Ca1 Co1 Mn1 P2 (space group I-4m2)
functional: HSE06
stiffness matrix element C33: 92.22 GPa
stiffness matrix element C44: 90.74 GPa
Poisson's ratio νH in the Hill approximation: 0.145
polycrystalline longitudinal sound velocity: 6.662 km/s
shear sound speed (polycrystalline): 4.291 km/s
Debye temperature from elastic constants: 579.0 K

Ag1 Al1 Ta2 (space group I4/mmm)
functional: PBEsol
stiffness matrix element C33: 235.2 GPa
stiffness matrix element C44: 110.7 GPa
Drude plasma energy ħω_p averaged over directions: 5.338 eV
ab-plane unscreened plasma frequency: 6.056 eV
directionally averaged resistivity–mean free path product: 10.87 10⁻¹⁶ Ω m²
basal-plane resistivity scaling figure of merit (ρ0λ): 8.906 10⁻¹⁶ Ω m²

Ru1 V4 W1 (space group P4/mmm)
functional: PBEsol
stiffness matrix element C33: 423.4 GPa
stiffness matrix element C44: 74.37 GPa
Drude plasma energy ħω_p averaged over directions: 5.921 eV
ab-plane unscreened plasma frequency: 6.346 eV
Drude plasma energy ħω_p along the c axis: 4.961 eV
directionally averaged resistivity–mean free path product: 8.959 10⁻¹⁶ Ω m²

Ge1 S1 Sc2 (space group P63/mmc)
functional: HISS
stiffness matrix element C33: 193.2 GPa
stiffness matrix element C44: 54.72 GPa
Poisson's ratio νH in the Hill approximation: 0.252
polycrystalline longitudinal sound velocity: 6.188 km/s
shear sound speed (polycrystalline): 3.561 km/s
Debye temperature from elastic constants: 435.4 K

Ga1 Pt1 Zr1 (space group P63/mmc)
functional: HSE06
stiffness matrix element C33: 166.0 GPa
stiffness matrix element C44: 50.08 GPa
Poisson's ratio νH in the Hill approximation: 0.323
polycrystalline longitudinal sound velocity: 4.603 km/s
shear sound speed (polycrystalline): 2.354 km/s
Debye temperature from elastic constants: 304.7 K

La1 Mg1 Rh1 Si2 (space group I-4m2)
functional: PBEsol
stiffness matrix element C33: 195.7 GPa
stiffness matrix element C44: 79.45 GPa
Drude plasma energy ħω_p along the c axis: 3.461 eV
directionally averaged resistivity–mean free path product: 20.87 10⁻¹⁶ Ω m²
basal-plane resistivity scaling figure of merit (ρ0λ): 22.46 10⁻¹⁶ Ω m²
ρλ figure of merit for c-axis transport: 18.28 10⁻¹⁶ Ω m²

Ca1 F6 Li1 Y1 (space group P3)
functional: HISS
stiffness matrix element C33: 174.6 GPa
stiffness matrix element C44: 59.42 GPa
Poisson's ratio νH in the Hill approximation: 0.282
polycrystalline longitudinal sound velocity: 5.935 km/s
shear sound speed (polycrystalline): 3.272 km/s
Debye temperature from elastic constants: 481.9 K

TlAlPAs (space group R3m)
functional: SG4
stiffness matrix element C33: 118.3 GPa
stiffness matrix element C44: 26.66 GPa
Poisson's ratio νH in the Hill approximation: 0.292
polycrystalline longitudinal sound velocity: 4.308 km/s
shear sound speed (polycrystalline): 2.335 km/s
Debye temperature from elastic constants: 266.3 K

Si5 Sn1 (space group I-4m2)
functional: PBEsol
stiffness matrix element C33: 134.1 GPa
stiffness matrix element C44: 60.90 GPa
Poisson's ratio νH in the Hill approximation: 0.241
estimated Vickers hardness (empirical correlation): 7.736 GPa
polycrystalline longitudinal sound velocity: 6.802 km/s
shear sound speed (polycrystalline): 3.973 km/s

Hf2 S1 Se5 Ti1 (space group P3m1)
functional: rVV10
stiffness matrix element C33: 43.36 GPa
stiffness matrix element C44: 11.32 GPa
Poisson's ratio νH in the Hill approximation: 0.239

Br6 Cd1 Cs1 Sc1 (space group P312)
functional: PBEsol
stiffness matrix element C33: 14.30 GPa
stiffness matrix element C44: 5.08 GPa
Poisson's ratio νH in the Hill approximation: 0.340
polycrystalline longitudinal sound velocity: 2.323 km/s
shear sound speed (polycrystalline): 1.143 km/s
Debye temperature from elastic constants: 113.8 K

Ga3 Pd1 Sc2 (space group P3m1)
functional: PBEsol
stiffness matrix element C33: 77.98 GPa
stiffness matrix element C44: 59.05 GPa
Poisson's ratio νH in the Hill approximation: 0.306
polycrystalline longitudinal sound velocity: 4.691 km/s
shear sound speed (polycrystalline): 2.479 km/s
Debye temperature from elastic constants: 318.4 K

Cl1 Cs1 H1 Rb1 (space group R3m)
functional: LDA
stiffness matrix element C33: 23.97 GPa
stiffness matrix element C44: 13.25 GPa
Poisson's ratio νH in the Hill approximation: 0.272
polycrystalline longitudinal sound velocity: 2.796 km/s
shear sound speed (polycrystalline): 1.565 km/s
Debye temperature from elastic constants: 164.8 K

Sb1 Ti1 Y1 (space group P4/nmm)
functional: PBEsol
stiffness matrix element C33: 167.3 GPa
stiffness matrix element C44: 51.01 GPa
Drude plasma energy ħω_p averaged over directions: 2.939 eV
ab-plane unscreened plasma frequency: 3.376 eV
Drude plasma energy ħω_p along the c axis: 1.767 eV
directionally averaged resistivity–mean free path product: 16.13 10⁻¹⁶ Ω m²

Al2 Ir1 Ru3 Ta2 (space group P4mm)
functional: PBEsol
stiffness matrix element C33: 315.7 GPa
stiffness matrix element C44: 122.9 GPa
Poisson's ratio νH in the Hill approximation: 0.346
polycrystalline longitudinal sound velocity: 5.259 km/s
shear sound speed (polycrystalline): 2.554 km/s
Debye temperature from elastic constants: 351.1 K

C1 Ge1 Sn10 (space group P3m1)
functional: PBEsol
stiffness matrix element C33: 91.97 GPa
stiffness matrix element C44: 19.69 GPa
Poisson's ratio νH in the Hill approximation: 0.312
estimated Vickers hardness (empirical correlation): 3.007 GPa
polycrystalline longitudinal sound velocity: 3.562 km/s
shear sound speed (polycrystalline): 1.862 km/s

Cl6 Cs1 Ge1 Sb1 (space group P312)
functional: PBEsol
stiffness matrix element C33: 14.00 GPa
stiffness matrix element C44: 5.67 GPa
Poisson's ratio νH in the Hill approximation: 0.374
polycrystalline longitudinal sound velocity: 2.559 km/s
shear sound speed (polycrystalline): 1.147 km/s
Debye temperature from elastic constants: 117.8 K

As2 S2 Se1 (space group R-3m)
functional: LDA
stiffness matrix element C33: 47.47 GPa
stiffness matrix element C44: 32.60 GPa
Poisson's ratio νH in the Hill approximation: 0.215

Pt3 S1 Se1 Te4 (space group R3)
functional: rVV10
stiffness matrix element C33: 46.95 GPa
stiffness matrix element C44: 24.67 GPa
frequency of the highest optical mode at Γ in the computed cell: 226.6 1/cm
energy of mixing ΔE_mix (reference states: Pt3SSe5 and Pt3STe5, both in space group R3): 5.185 meV/atom
Poisson's ratio νH in the Hill approximation: 0.276

Au4 Ti3 Zr1 (space group P4mm)
functional: PBEsol
stiffness matrix element C33: 225.9 GPa
stiffness matrix element C44: 93.91 GPa
Poisson's ratio νH in the Hill approximation: 0.307
polycrystalline longitudinal sound velocity: 4.481 km/s
shear sound speed (polycrystalline): 2.363 km/s
Debye temperature from elastic constants: 304.7 K

Ca1 Cu1 Mg1 Si2 (space group I-4m2)
functional: HSE06
stiffness matrix element C33: 157.2 GPa
stiffness matrix element C44: 57.95 GPa
Poisson's ratio νH in the Hill approximation: 0.214
polycrystalline longitudinal sound velocity: 6.424 km/s
shear sound speed (polycrystalline): 3.877 km/s
Debye temperature from elastic constants: 481.4 K

Cd1 In4 O8 Zn1 (space group R3m)
functional: PBEsol
stiffness matrix element C33: 204.7 GPa
stiffness matrix element C44: 36.00 GPa
Poisson's ratio νH in the Hill approximation: 0.364
polycrystalline longitudinal sound velocity: 5.465 km/s
shear sound speed (polycrystalline): 2.530 km/s
Debye temperature from elastic constants: 358.7 K

Au2 In2 Sb1 Sn1 (space group R3m)
functional: PBEsol
stiffness matrix element C33: 89.29 GPa
stiffness matrix element C44: 11.06 GPa
Poisson's ratio νH in the Hill approximation: 0.429
polycrystalline longitudinal sound velocity: 3.038 km/s
shear sound speed (polycrystalline): 1.068 km/s
Debye temperature from elastic constants: 124.7 K

Co1 Ge2 Si2 Zr1 (space group R3m)
functional: PBEsol
stiffness matrix element C33: 291.8 GPa
stiffness matrix element C44: 106.0 GPa
Drude plasma energy ħω_p averaged over directions: 3.857 eV
ab-plane unscreened plasma frequency: 3.604 eV
Drude plasma energy ħω_p along the c axis: 4.319 eV
directionally averaged resistivity–mean free path product: 19.54 10⁻¹⁶ Ω m²